Simulation summary

rhombohedral GaInNi4Mn2 (space group #166) by r2SCAN meta-GGA (remark: doubtful: it includes the strain energy of another functional's geometry) -> heat of formation -0.30 eV per atom